DFT results

AlN [P6₃mc, no. 186], ordered alloy formed by replacing 1 out of every 8 Al atoms with Y, wurtzite, charge-neutral Al₇YN₈ supercell, space group P3m1; RPBE; average cell edge a reduced to the host unit cell 3.240 Å; average lattice constant ⟨c⟩ in terms of the host cell 5.141 Å
Si [Fd3̄m, no. 227], ordered alloy formed by replacing 1 out of every 16 Si atoms with Sn, neutral Si₁₅Sn supercell, space group F4̄3m; r2SCAN; average cell edge a reduced to the host unit cell 5.510 Å; volume change per Sn atom relative to the pure host 12.7 Å³